r²SCAN+rVV10 gives MoO2Cl2 adsorbed on a full inhibitor layer of benzaldehyde (bound by benzaldehyde → benzaldehyde*; 2.2 per nm²) on bare (100) face of TiN (slab cell with a surface area of 1.78 nm²) (remark: its electronic state is in doubt) a shortest distance from the molecule's Cl to the surface's Ti of 2.62 Å, a shortest distance from the molecule's O to the surface's Ti of 1.78 Å, a height of the precursor's Mo above the undisturbed layer's top heavy atom of 0.1 Å and a net Bader charge of the adsorbed molecule of -1.20 e.